Computed values

a-InGaZnO4 model prepared by cooling at 3 K/ps, In atom (bonded to 6 O; 3.87 Å from the defect) at an O vacancy (charge +2; the missing O was bonded to 1 In, 1 Ga and 2 Zn; nearest metals Zn at 2.1 Å, Zn at 2.3 Å, In at 2.5 Å, Zn at 3.0 Å and Ga at 3.1 Å); HSE06 on r2SCAN geometries (remark: such values missed their lab check, which had only other elements; a learned potential made the glass; includes a lasting rearrangement of the glass); C_Q (e²qQ/h) of ¹¹⁵In: 224 MHz